Crystal	Space group	Method	Computed band gap [eV]
tetragonal Ru$_2$CuAl$_3$	P4/mmm, no. 123	DFT-HSE06	0.00